Simulation summary

compound & symmetry & case & method & remark & result \\
\hline
Ga3 In1 Sb5 V1 & R3m & - & WC & - & total magnetic moment per atom 0.21 μ_B/atom \\
Au1 In1 Zr1 & F-43m & - & MACE-MPA-0 (machine-learned potential) & - & V/N 23.2 Å³/atom \\
Al2 As3 In2 Sb1 & R3m & - & r²SCAN+SOC & doubtful: it includes the strain energy of another functional's geometry & formation enthalpy -0.40 eV/atom \\
Ir1 Sr1 Zn2 & R3m & (0001) biaxial strain, ε = -1.5% & HSE06 & - & wavenumber of the lowest-lying optical phonon at the Brillouin zone centre (negative if imaginary) 68.42 1/cm \\
Al1 In5 Sb6 & Pmm2 & - & optB88-vdW & doubtful: it includes the strain energy of another functional's geometry & formation enthalpy -0.12 eV/atom \\
BaCaMgAu2 & I-4m2 & - & PET-OMAD-S (machine-learned potential) & - & Voigt–Reuss–Hill shear modulus 14.15 GPa; VRH-averaged elastic modulus E 38.20 GPa; elastic stiffness coefficient c11 55.41 GPa; elastic stiffness coefficient c12 35.58 GPa; elastic stiffness coefficient c13 32.82 GPa; elastic stiffness coefficient c33 68.97 GPa \\
BeZn3Te4 & R3m & +4.5% shear strain between [1-100] and [0001] & r²SCAN & - & wavenumber of the lowest-lying optical phonon at the Brillouin zone centre (negative if imaginary) 36.00 1/cm; average high-frequency dielectric constant 7.592; directionally averaged long-wavelength refractive index 2.755 \\
Ba1 C1 Cs1 F1 O3 & P-6m2 & - & LDA & doubtful: it includes the strain energy of another functional's geometry & formation enthalpy -2.68 eV/atom \\